First-principles data

We ran DFT (PBEsol) on PtCu4 [Immm] and found that its lattice constant a is 2.664 Å, its lattice constant b is 3.521 Å, its lattice constant c is 12.98 Å, its density is 12.26 g/cm³ and its mean distance to the nearest neighbour is 2.511 Å.
When Ba₂SrNi₂O₆ [I4/mmm] is calculated with PBE+U, the lattice constant a is 3.950 Å and the lattice constant c is 21.08 Å.
When Ti₃CN₂ [C2/m] is calculated with DFT (PBEsol), the lattice constant a is 15.56 Å, the lattice constant b is 2.996 Å, the lattice constant c is 5.185 Å, the density is 5.353 g/cm³, the mean distance to the nearest neighbour is 2.107 Å and the β of the conventional cell is 109.5 °.
When CsKNO₈I [I4̄m2] is calculated with DFT (PBE), the lattice constant a is 5.835 Å, the lattice constant c is 13.78 Å, the density is 3.121 g/cm³ and the mean distance to the nearest neighbour is 1.818 Å.
We ran DFT (PBE) on Sm2Cr2Fe15 [R-3m] and found that its lattice constant a is 8.371 Å and its lattice constant c is 12.45 Å.
When MoV₂NbC₄ [Pmm2] (pressure: 5 GPa) is calculated with DFT (r2SCAN), the lattice constant a is 2.896 Å, the lattice constant b is 5.505 Å, the lattice constant c is 5.003 Å, the density is 7.054 g/cm³, the mean distance to the nearest neighbour is 2.124 Å and the mean distance from the V site to its 6 nearest neighbours is 2.136 Å.
We ran DFT (PBEsol) on Mo4Cr2CN5 [P3m1] (-1.2% biaxial strain in the (0001) plane) and found that its lattice constant a is 2.760 Å, its lattice constant c is 16.53 Å, its density is 8.678 g/cm³, its mean distance to the nearest neighbour is 2.092 Å, its shortest distance from Cr to its first shell of neighbours is 2.013 Å and its longest distance from Cr to its first shell of neighbours is 2.041 Å.
When AsGa₂AlN₄ [P4̄m2] (pressure: 3 GPa) is calculated with DFT (PBEsol), the lattice constant a is 3.193 Å, the lattice constant c is 9.329 Å, the density is 5.191 g/cm³, the mean distance to the nearest neighbour is 1.948 Å, the shortest distance from As to its first shell of neighbours is 2.137 Å and the longest distance from As to its first shell of neighbours is 2.137 Å.